Simulation summary

Calculations on the Sc$_{Zr}$ defect (site 1 of 2) in HfZr$_2$TiSe$_8$ (space group P3m1) (site fraction 1/8) with PET-OMAD-S+D3(BJ) (machine-learned potential) yield a ΔE$_{sub}$ of -0.03 eV.